Compound & Symmetry & System & Method & Remark & Result & observed \\
\hline
mercuric sulfide (HgS) & P6$_3$mc & initial space group P63mc, form 2 & PET-OMat-S (machine-learned potential) & - & elastic stiffness constant C$_{44}$ 14.28 GPa; energy per atom referenced to form 1 in space group P63mc 0.06 meV per atom; Poisson's ratio (Voigt–Reuss–Hill average) 0.344; longitudinal sound velocity v$_l$ (polycrystalline) 3.125 km/s; polycrystalline transverse sound velocity 1.523 km/s; Debye temperature from elastic wave velocities 169.8 K & HgS (cinnabar, P3121): longitudinal speed of sound = 2.4 km/s, transverse speed of sound = 1.27 km/s; HgS (phase not stated): Debye temperature = 152 K (calorimetric, extrapolated to 0 K) \\
ZnHgSeTe & P3m1 & constrained to the CdHgSeTe lattice & DFT (r2SCAN) & doubtful & elastic stiffness constant C$_{44}$ 15.29 GPa; Poisson's ratio (Voigt–Reuss–Hill average) 0.297; longitudinal sound velocity v$_l$ (polycrystalline) 2.742 km/s; polycrystalline transverse sound velocity 1.473 km/s; Debye temperature from elastic wave velocities 153.9 K & - \\
LuSmTe2 & R-3m & - & PET-OMat-S (machine-learned potential) & - & elastic stiffness constant C$_{44}$ 49.50 GPa; Poisson's ratio (Voigt–Reuss–Hill average) 0.338; longitudinal sound velocity v$_l$ (polycrystalline) 3.318 km/s; polycrystalline transverse sound velocity 1.643 km/s; Debye temperature from elastic wave velocities 178.2 K & - \\
Cu & Fm-3m & - & DFT (r2SCAN) & - & elastic stiffness constant C$_{44}$ 91.93 GPa & C44 = 75.4 GPa (fcc) \\
Y2ScInN4 & R-3m & - & MACE-MPA-0 (machine-learned potential) & - & elastic stiffness constant C$_{44}$ 90.95 GPa & - \\
Fe$_2$CoPd & P$\bar{6}$m2 & - & SevenNet-0 (machine-learned potential) & - & elastic stiffness constant C$_{44}$ 35.68 GPa; Poisson's ratio (Voigt–Reuss–Hill average) 0.411; longitudinal sound velocity v$_l$ (polycrystalline) 5.156 km/s; polycrystalline transverse sound velocity 2.001 km/s; Debye temperature from elastic wave velocities 284.7 K & - \\
Zn$_2$HfSiO$_6$ & R3 & - & SevenNet-l3i5+D3(BJ) (machine-learned potential) & - & elastic stiffness constant C$_{44}$ 99.64 GPa; Poisson's ratio (Voigt–Reuss–Hill average) 0.305; longitudinal sound velocity v$_l$ (polycrystalline) 6.982 km/s; polycrystalline transverse sound velocity 3.699 km/s; Debye temperature from elastic wave velocities 569.8 K & - \\
Co$_2$PCl & P$\bar{4}$m2 & - & PET-OMat-S (machine-learned potential) & - & elastic stiffness constant C$_{44}$ 31.47 GPa; Poisson's ratio (Voigt–Reuss–Hill average) 0.334; longitudinal sound velocity v$_l$ (polycrystalline) 4.704 km/s; polycrystalline transverse sound velocity 2.348 km/s; Debye temperature from elastic wave velocities 319.9 K & - \\
LiZn & Fd$\bar{3}$m & - & DFT (PBE) & - & elastic stiffness constant C$_{44}$ 46.47 GPa; Poisson's ratio (Voigt–Reuss–Hill average) 0.247; longitudinal sound velocity v$_l$ (polycrystalline) 4.377 km/s; polycrystalline transverse sound velocity 2.538 km/s; Debye temperature from elastic wave velocities 342.7 K & - \\
ScInO$_3$ & R3c & - & MACE-MPA-0 (machine-learned potential) & - & elastic stiffness constant C$_{44}$ 70.86 GPa; highest zone-center phonon frequency of the computed cell 605.9 cm^-1; Poisson's ratio (Voigt–Reuss–Hill average) 0.308; longitudinal sound velocity v$_l$ (polycrystalline) 6.857 km/s; polycrystalline transverse sound velocity 3.614 km/s; Debye temperature from elastic wave velocities 516.6 K & - \\
In$_2$NAs & P$\bar{4}$m2 & constrained to the In$_2$NP lattice & DFT (r2SCAN) & - & elastic stiffness constant C$_{44}$ 33.44 GPa; Poisson's ratio (Voigt–Reuss–Hill average) 0.377; longitudinal sound velocity v$_l$ (polycrystalline) 4.749 km/s; polycrystalline transverse sound velocity 2.113 km/s; Debye temperature from elastic wave velocities 260.3 K & - \\
YIn$_4$N$_5$ & R$\bar{3}$m & - & PET-MAD-S 1.6 (machine-learned potential) & - & elastic stiffness constant C$_{44}$ 86.55 GPa; Poisson's ratio (Voigt–Reuss–Hill average) 0.265; longitudinal sound velocity v$_l$ (polycrystalline) 6.261 km/s; polycrystalline transverse sound velocity 3.539 km/s; Debye temperature from elastic wave velocities 499.2 K & - \\
rock-salt GeC & Fm-3m & - & GFN1-xTB (tight binding) & - & elastic stiffness constant C$_{44}$ 114.8 GPa & - \\
PtCd2Zn & P4/mmm & - & DFT (PBEsol) & - & elastic stiffness constant C$_{44}$ 45.89 GPa & - \\
rhombohedral antimony(III) selenide & R$\bar{3}$m & - & PBE+D3(BJ) & - & elastic stiffness constant C$_{44}$ 30.87 GPa & - \\
Heusler ScCu$_2$In & - & - & DFT (PBE) & - & elastic stiffness constant C$_{44}$ 69.83 GPa; unscreened plasma energy averaged over polarisation directions 4.828 eV; ρ$_{0λ}$ averaged over transport directions 13.35 10⁻¹⁶ Ω m²; Poisson's ratio (Voigt–Reuss–Hill average) 0.299; longitudinal sound velocity v$_l$ (polycrystalline) 4.664 km/s; polycrystalline transverse sound velocity 2.499 km/s & - \\
In3AlP2As2 & R3m & - & PET-OMAD-S (machine-learned potential) & - & elastic stiffness constant C$_{44}$ 25.42 GPa; Poisson's ratio (Voigt–Reuss–Hill average) 0.297; empirical Vickers hardness estimate 4.398 GPa; longitudinal sound velocity v$_l$ (polycrystalline) 4.601 km/s; polycrystalline transverse sound velocity 2.474 km/s; Debye temperature from elastic wave velocities 279.6 K & - \\
Rh$_2$Cu$_3$Al$_3$ & P$\bar{6}$m2 & - & SevenNet-l3i5 (machine-learned potential) & - & elastic stiffness constant C$_{44}$ 15.18 GPa & - \\
InGaAlSb$_3$ & P3m1 & - & PET-OMat-S (machine-learned potential) & - & elastic stiffness constant C$_{44}$ 20.46 GPa; Poisson's ratio (Voigt–Reuss–Hill average) 0.274; empirical Vickers hardness estimate 3.402 GPa; longitudinal sound velocity v$_l$ (polycrystalline) 3.822 km/s; polycrystalline transverse sound velocity 2.133 km/s; Debye temperature from elastic wave velocities 222.2 K & - \\
WMoCuAl$_5$ & P4/mmm & - & EAM (force field) & - & elastic stiffness constant C$_{44}$ 42.34 GPa & - \\
Ru & Fm-3m & - & DFT (r2SCAN) & - & elastic stiffness constant C$_{44}$ 252.8 GPa; Poisson's ratio (Voigt–Reuss–Hill average) 0.260; longitudinal sound velocity v$_l$ (polycrystalline) 6.891 km/s; polycrystalline transverse sound velocity 3.922 km/s; Debye temperature from elastic wave velocities 544.3 K & Ru (P63/mmc): longitudinal speed of sound = 6530 m/s, Debye temperature = 600 K (0 K); Ru (hcp, P63/mmc): Poisson's ratio = 0.25, transverse speed of sound = 3740 m/s \\
Eu$_2$AgCuSb$_2$ & P$\bar{6}$m2 & - & MACE-MPA-0 (machine-learned potential) & - & elastic stiffness constant C$_{44}$ 29.40 GPa; Poisson's ratio (Voigt–Reuss–Hill average) 0.283; longitudinal sound velocity v$_l$ (polycrystalline) 3.369 km/s; polycrystalline transverse sound velocity 1.854 km/s; Debye temperature from elastic wave velocities 207.7 K & - \\
In6P3As2Sb & P-4m2 & - & DFT (PBEsol) & - & elastic stiffness constant C$_{44}$ 35.35 GPa; Poisson's ratio (Voigt–Reuss–Hill average) 0.298; empirical Vickers hardness estimate 4.073 GPa; longitudinal sound velocity v$_l$ (polycrystalline) 4.228 km/s; polycrystalline transverse sound velocity 2.267 km/s; Debye temperature from elastic wave velocities 248.9 K & - \\
MgHg$_3$Zn$_2$Te$_6$ & P3m1 & - & PET-OMat-S (machine-learned potential) & - & elastic stiffness constant C$_{44}$ 12.58 GPa; Poisson's ratio (Voigt–Reuss–Hill average) 0.318; longitudinal sound velocity v$_l$ (polycrystalline) 2.987 km/s; polycrystalline transverse sound velocity 1.544 km/s; Debye temperature from elastic wave velocities 158.8 K & - \\